Within DFT-PBEsol, tetragonal HfZrSiGeO$_8$ (I$\bar{4}$m2) is found to have a Debye temperature Θ$_D$ from the average sound velocity of 584.2 K.

Within RPA@r²SCAN, hexagonal PtAu (P6$_3$/mmc) is found to have a formation energy of 0.03 eV/atom.

Within DFT (LDA), cubic HfPdCuSn (F$\bar{4}$3m) is found to have a K$_0$ of 173 GPa.

trigonal Cs$_2$HfF$_6$ (P$\bar{3}$m1) was studied in DFT-PBEsol, where its computed energy gap equals 7.38 eV.

tetragonal Zr$_2$N (I4$_1$/amd) was studied in LAK, where its cell volume per atom equals 16.9 Å³/atom.

Within DFT-PBEsol, tetragonal CaPdGa$_2$Si (I4mm) is found to have a formation energy of -0.62 eV/atom.

rhombohedral AuVO$_3$ (R$\bar{3}$) was studied in hybrid DFT (HSE06), where its maximum phonon frequency at Γ (simulation cell) equals 833.7 cm⁻¹.

monoclinic CsNO$_2$ (Cm) was studied in WC (remark: doubtful: it includes the strain energy of another functional's geometry), where its formation energy equals -0.97 eV/atom. Experimentally, CsNO2 (Pm-3m) has a formation enthalpy of -369.45 kJ/mol (298.15 K).

Within AM05, W2TiCr3 (Amm2) is found to have an average DOS within approximately ±0.2 eV of the Fermi level of 0.555 states/eV per atom.

Within r²SCAN+D3(BJ), trigonal GaAl$_3$P$_3$As (P3m1) is found to have a cell volume per atom of 20.8 Å³/atom.

monoclinic SiGeS$_4$ (P2$_1$) was studied in rVV10 (remark: doubtful), where its hole conductivity effective mass (directional harmonic mean) equals 1.528 m0.

Within SevenNet-0 (machine-learned potential), orthorhombic CoPt$_3$O$_6$ (Cmmm) (at 2 GPa) (remark: not the ground state) is found to have a cell volume per atom of 11.5 Å³/atom.

Nb2TaV3 (R-3m) was studied in DFT-PBEsol, where its average DOS within approximately ±0.4 eV of the Fermi level equals 1.208 states/eV per atom, its Hill-averaged shear modulus G$_H$ equals 43.57 GPa, its Hill-averaged Young's modulus equals 121.7 GPa, its maximum phonon frequency at Γ (simulation cell) equals 354.4 cm⁻¹, its energy relative to the composition-weighted average of NbV$_2$ and NbTa$_2$ in their Fd$\bar{3}$m forms equals 11.03 meV/atom and its Poisson's ratio (Voigt–Reuss–Hill average) equals 0.397.

Within DFT (LDA), rhombohedral CdAl$_2$S$_4$ (R$\bar{3}$m) (on the lattice of MgAl2S4) is found to have a computed energy gap of 1.14 eV. Experiment gives unstrained CdAl2S4 (tetragonal, I-4) a band gap of 4.2 eV (approximate).

cubic ZrPtNi$_4$ (F$\bar{4}$3m) (at 7.5 GPa) was studied in DFT (r2SCAN), where its cell volume per atom equals 12.3 Å³/atom.

tetragonal Ga$_2$AlPAs$_2$ (I$\bar{4}$m2) (at 2 GPa) was studied in SCAN+rVV10, where its cell volume per atom equals 21.3 Å³/atom.